r2SCAN+rVV10 run on C3H10N10O (P-1) finished: bulk modulus = 18 GPa
r²SCAN run on Ca6AgIn2 (No. 136) finished: electrons per atom (filled shells, Ag 4d) = 9.9, band centre from the Fermi level (filled shells, Ag 4d) = -5.20 eV, electrons per atom (filled shells, In 5s) = 1.6, band centre from the Fermi level (filled shells, In 5s) = -5.31 eV, electrons per atom (filled shells, In 5p) = 3.8, band centre from the Fermi level (filled shells, In 5p) = -1.26 eV
r2SCAN+rVV10 run on In2Bi (P63/mmc) finished: formation energy = 0.0 eV per atom
r2SCAN+rVV10 run on Ge3H (No. 166) finished: electron mass (in the ab plane) = 0.075 m_e, electron mass (along c) = 3.5 m_e
r²SCAN run on Ba2Au3Ga4Si (No. 115) finished: plasma frequency = 4.04 eV, rms Fermi velocity = 5.23 ×10⁵ m/s, resistivity times mean free path = 16.8 ×10⁻¹⁶ Ω m², lowest plasma frequency = 2.39 eV, highest plasma frequency = 4.65 eV, resistivity times mean free path along best axis = 13.0 ×10⁻¹⁶ Ω m²
r²SCAN run on Cr3Co5 (No. 65) finished: interband ε2 (0.5 eV) = 72, interband ε2 (0.75 eV) = 58, interband ε2 (1 eV) = 47, interband ε2 (1.25 eV) = 44, interband ε2 (1.5 eV) = 40, interband ε2 (2 eV) = 32
r2SCAN+U run on CoFeO(PO4) (No. 62) finished: distance to the next valence band of its spin = 0.00 eV
r²SCAN run on BaAg2Au4 (No. 139) finished: colour CIELAB (L*) = 82, colour CIELAB (a*) = -4, colour CIELAB (b*) = 8, colour CIELAB (C*) = 9
r²SCAN run on KLi2SbS4 (No. 121) finished: energy above hull = 0.0 meV/atom, cohesive energy = 3.33 eV/atom, density = 2.62 g/cm³, formation energy with spin-orbit coupling = -1.027 eV/atom
r²SCAN run on ordered PtIn0.5Ga1.5 (No. 26) finished: mean Bader charge (Pt) = -1.27 e, mean Bader charge (In) = 0.77 e, mean Bader charge (Ga) = 0.59 e
r²SCAN run on ScCoSb (No. 216) finished: states at the Fermi level per eV per atom of its element (Sc 3d) = 0.77, states at the Fermi level per eV per atom of its element (Co 3d) = 1.74, states at the Fermi level per eV per atom of its element (Sb 5s) = 0.019, states at the Fermi level per eV per atom of its element (Sb 5p) = 0.38
r2SCAN+rVV10 run on C14H14FeO7 (No. 4) finished: electrons per atom (filled shells, Fe 3d) = 6.8, band centre from the valence band top (filled shells, Fe 3d) = -1.54 eV, electrons per atom (filled shells, H 1s) = 0.7, band centre from the valence band top (filled shells, H 1s) = -4.85 eV, electrons per atom (filled shells, C 2p) = 2.6, band centre from the valence band top (filled shells, C 2p) = -4.92 eV